Computed values

elementary step (CH3)3CNH2* → CH3C(CH2)(CH3)NH2* + H* on NH-covered Mo(110) with 10.7 preadsorbed NH per nm², periodic surface cell of 1.12 square nanometres; optB88-vdW//rev-vdW-DF2 (remark: the same calculation in rev-vdW-DF2 missed its lab check on clean surfaces' barriers); activation energy (E_a) relative to the adsorbed reactant state: 1.31 eV; transition-state energy relative to the gas-phase reactant: 0.55 eV; transition-state energy relative to that on the clean surface, both referenced to the gas phase: 1.24 eV
Pd/o-Hf0.5Zr0.5O2/Pd stack in short circuit ((001)-oriented Pca2_1 film, (111)-oriented metal), t_FE = 8 cation layers, ordered alloy, Pd (FCC) strained to match the FE, single domain, abrupt metal/FE interfaces, P = 0 for cubic fluorite; RPBE on r²SCAN+rVV10 geometries (remark: the same calculation in r2SCAN+rVV10 missed its lab check; the electrode is strained by up to 5.4%; includes any change in the interface's bonding); change in electron Schottky barrier height on polarization reversal (P away from minus toward the electrode): -0.63 eV
NiCl2–NiSi(010) adsorption system (nickel/silicon surface termination, Miller indices in the b < a < c setting); RPBE//rev-vdW-DF2 (remark: the same calculation in rev-vdW-DF2 missed its lab check; some starts fell apart, so it may be short-lived); surface binding energy of the adsorbate, E_b (negative if bound): -2.68 eV; E_form (ref. Ni(s), HCl(g), H2(g)): -1.72 eV
initially bare CoSi2(111), ending in a Si-Co-Si trilayer, after adsorbing 0.9 S per nm², 1.10 nm² cell; r²SCAN+rVV10; mean Bader charge before modification of surface Co bonded to 1 S of the added atoms: -1.02 e; avg. Bader partial charge, surface Co carrying 1 added S, after modification: -0.74 e; initial mean bond distance to back-bonded Si neighbors, intact bonds, for surface Co that takes up 1 added S: 2.287 angstrom; avg. Co-Si back bond length, modified surface, intact bonds, surface Co with 1 added S: 2.327 angstrom
O interstitial in low-density amorphous InGaZnO4 (5.24 g/cm³), at a site where it rests at charge 0 as a peroxide ion, with O bonded to Ga at 1.93 Å, Zn at 2.25 Å, In at 2.48 Å, and O bonded to Zn at 2.11 Å, In at 2.15 Å, Zn at 2.38 Å; HISS (remark: a learned potential made the glass; not checked against measurements, and a related check on crystals missed; a single hole may be bound too weakly; one site in one model; includes a lasting rearrangement of the glass; a lower form of another sort isn't counted); charge-state transition level (-/2-) under the CBM: 2.23 eV; charge-state transition level (-/2-) referenced to the VBM: 1.31 eV
bare Ti(0001), ordered monolayer of the carboxylic acid C5H10O2 (R-COOH → RCOO* + ½ H2, R = butyl), 5.39 molecules per nm², 2 per cell; optB88-vdW on rev-vdW-DF2 geometries (remark: not checked against measurements; r2SCAN+rVV10's magnetism here may be an artefact; a carboxylate has bent over, and binds through its carbon too; without spin, though the layer may be magnetic); grafting energy per molecule from the vapour onto the ungrafted surface (favourable when negative): -5.02 eV
ruthenium [P63/mmc], pair of substitutional Ti and S atoms on the Ru sublattice, supercell of 96 sites, pair distance 2.67 Å, ideal sites 2.65 Å apart, 2 shared host neighbours; PBEsol on rescaled r²SCAN geometries (remark: the same calculation in r2SCAN missed its lab check on indium's pairs in Cu and Ag); E_b (positive if bound): 0.328 eV
reaction Cu(hfac)(vtms)(g) + 11/6 [AlH(CH3)2]3(g) → CuAl2(s) + AlH2(hfac)(g) + 5/2 Al(CH3)3(g) + vtms(g) + 7/2 CH4(g), hfac: hexafluoroacetylacetonate, vtms: vinyltrimethylsilane, SiC5H12; optB88-vdW//rev-vdW-DF2 (remark: this method missed its lab check, putting depositions too far uphill); electronic reaction energy ΔE_r: -1.02 eV; free energy of reaction, ΔG_r, at 200 °C and a partial pressure of 1 bar for each gas: -4.33 eV; free energy of reaction, ΔG_r, at 300 °C and a partial pressure of 1 bar for each gas: -5.02 eV; free energy of reaction, ΔG_r, at 400 °C and a partial pressure of 1 bar for each gas: -5.68 eV
H at an interstitial site in amorphous In-Sn-Zn oxide (In:Sn:Zn = 1:1:1 at. ratio), number of atoms: 150, sample index: 1, Fermi level: CBM, reference: ½H2; DFT-r2SCAN (remark: a learned potential made the glass; not checked against measurements); E_f at the most stable site (q = +1): -1.74 eV; lowest formation energy over sites at charge -1, considering only hydride configurations at -1: 1.21 eV
gaseous RhS, name: rhodium monosulfide; binary-encounter-Bethe (BEB) theory on G0W0 levels//ωB97X-D3(BJ) (remark: not checked against measurements); total electron impact ionisation cross-section at 70 eV: 11.5 Å²; total electron impact ionisation cross-section at 100 eV: 11.0 Å²; total electron impact ionisation cross-section at 200 eV: 8.63 Å²; total electron impact ionisation cross-section at 500 eV: 5.06 Å²; total electron impact ionisation cross-section at 1000 eV: 3.06 Å²
HCl attack on the Hf-O bond of the cluster Hf(OH)3-OTi(OH)3 representing doped or mixed HfO2, aqueous phase, microsolvated by 3 additional waters, etchant at 1 mol L⁻¹ with its components already associated, alternative to the lowest-energy path found, new group first adds to the metal; ωB97M-V/C-PCM//B3LYP-D4 (remark: this method missed its lab check; the metal has fewer neighbors than in many solids, so may react far more easily than its film; the metal may hold too few waters; ωB97M-V's barriers on metals are below measured ones; forms with a further bridge, which can be much lower, were left out); effective activation Gibbs energy at 25 °C (maximum rise above the lowest preceding minimum, reactants included): 63.6 kJ/mol
bare monoclinic HfO2(-111), etch step *HfBr + HBr(g) → *HfBr-Br + H (on 1 O), where Br is shared with Hf (HBr splitting its H-Br bond; once the site has reacted with 1 HBr), 1.31 nm² cell; HSE06-D3(BJ)//r²SCAN+rVV10 (remark: not checked against measurements; the product isn't quite the equation's; the saddle may be that of another motion); backward barrier from an intermediate: 0.79 eV
bare Ir(111), ordered monolayer of the carboxylic acid C11H5F17O2 (R-COOH → RCOO* + ½ H2, R = 1H,1H,2H,2H-perfluorodecyl), 2.62 molecules per nm², 1 per cell; BEEF-vdW on rev-vdW-DF2 geometries (remark: this kind of calculation missed its lab check; such changes were mostly too negative); ΔWF upon coating: -0.88 eV
cyclo[CH2CH2CH2CHCH] adsorbed on Hf/N-terminated HfN(100); detailed balance with unit sticking on rev-vdW-DF2 (remark: this method missed its lab check on binding energies); log10 of the rate constant for desorption in s⁻¹ at 200 °C: 5.8; log10 of the rate constant for desorption in s⁻¹ at 300 °C: 7.8; log10 of the rate constant for desorption in s⁻¹ at 400 °C: 9.3
amorphous indium-gallium oxide (1:5 In:Ga), Ga atom (bonded to 4 O; 3.35 Å from the defect) at interstitial H (charge -1; as a hydroxyl; nearest metals Ga at 2.6 Å, In at 2.7 Å, Ga at 2.8 Å, Ga at 2.9 Å and Ga at 3.2 Å); HSE06 on r²SCAN geometries (remark: such values missed their lab check; a learned potential made the glass; metals trap two of the electrons, and in HSE06 such forms are almost never as stable as charge +1; includes a lasting rearrangement of the glass; the sign means little, as η is near 1); C_Q (e²qQ/h) of ⁷¹Ga: 15.6 MHz
Ar grain-boundary diffusion in fcc Rh along the Σ5 (210)[001] symmetric tilt boundary; DFT-r2SCAN (remark: this method missed its lab check); relative energy of substitutional Ar, referenced to the most stable Ar state there: 0.41 eV; energy of the Ar–vacancy complex on Rh sites above the most stable Ar configuration there: 0.00 eV; excess energy of interstitial or interstitialcy Ar over the most favorable Ar state there: 1.48 eV
α-cristobalite SiO2(101) with a single-silanol density of 4.9 nm⁻², reaction OH* + phenol → OPh* + H2O (surface group's replacement), computational cell spanning 1.63 nm^2; rev-vdW-DF2//r²SCAN+rVV10 (remark: not checked against measurements); forward barrier from the adsorbed state: 1.44 eV; E(TS) − E(separated reactants): 0.56 eV; E(TS) − E(adsorbed products): 0.94 eV
H:Ge(100)-(2×1) with one Ge–H bond per dimer atom, ordered monolayer of the alkene C8H7F9 (Ge-H* + R-CH=CH2 → Ge-CH2CH2R*, R = 1H,1H,2H,2H-perfluorohexyl), coverage 3.13 molecules nm⁻², 2 per surface cell; rev-vdW-DF2 (remark: this kind of calculation missed its lab check); z_max(molecules) − z_max(uncoated surface), excluding H atoms: 9.1 angstrom
beta-Si3N4 [P63/m], Cd on Si's site, charge -2, no free-carrier scattering, 1e20 defects/cm³, averaged over directions; PBEsol (partly with r²SCAN force constants) + T-matrix and Boltzmann transport (remark: the same calculation in r2SCAN missed its lab check on dopants that give free carriers; the defect's scattering is probably a little low; this method makes the pure crystal's conductivity far too high); lattice thermal conductivity κ_L at 200 K: 55.9 W/mK; lattice thermal conductivity κ_L at 400 K: 38.8 W/mK; lattice thermal conductivity κ_L at 600 K: 30.1 W/mK
hydroxyl-covered α-Al2O3(0001) surface bearing 15.3 bridging OH groups nm⁻², reaction O-H* + O-TaCl4* → (O)2TaCl3* + HCl (later ligand exchange; following O-H* + TaCl5 → O-TaCl4* + HCl; the grafted Ta is bonded to one O and two OH of the surface), 1.37 nm² simulation cell; rev-vdW-DF2//r²SCAN+rVV10 (remark: not checked against measurements); ΔE_rxn (separated products): 0.69 eV; reaction energy to the separated products at the best site found: 0.49 eV; reaction energy, final state = products on the surface before desorption: 0.29 eV; ΔE_des of the gaseous product: 0.40 eV
zirconium [P63/mmc], antimony on a lattice site; optB86b-vdW on r²SCAN geometries (remark: not checked against measurements); heat of solution of Sb from bulk antimony: -1.47 eV
a single Pd adatom on diamond(111), with one H on each top C atom; r²SCAN+rVV10; adatom–H bond length (shortest) at the most stable site: 2.00 angstrom; z_ad − z_top(clean) at the lowest-energy site: 1.42 angstrom; net Bader charge at the lowest-energy adsorption site: -0.04 e; size of the adatom's Hirshfeld spin moment at its lowest-energy binding site: 0.00 μB
tantalum carbide [Fm-3m], freestanding 1.93-nm-thick (111)-oriented thin film, thickness 15 atomic layers, two Ta-terminated surfaces, T = 300 K, I ∥ [10-1], resolved by atomic-sphere weights; DFT-r2SCAN; ballistic conductance projected onto layer 1 from the top (Ta), normalised to the total: 13.3 %; ballistic conductance projected onto layer 2 from the top (C), normalised to the total: 1.0 %; ballistic conductance projected onto layer 3 from the top (Ta), normalised to the total: 6.0 %; ballistic conductance projected onto layer 4 from the top (C), normalised to the total: 2.0 %; ballistic conductance projected onto layer 5 from the top (Ta), normalised to the total: 11.5 %; ballistic conductance projected onto layer 6 from the top (C), normalised to the total: 2.5 %
Si(100)(2×1) with two I atoms per dimer (one on each Si), etch step (*Si)2(*SiI)SiI + Cl2(g) → (*Si)2SiICl + *SiICl (Cl2 breaking the Si-Si dimer bond), lateral cell size: 1.18 nm²; r²SCAN+rVV10 (remark: includes the strain of a crowded layer); out-of-plane dipole change per cell with the reaction products still adsorbed (relative to the surface before reaction, positive outwards): 0.02 e Å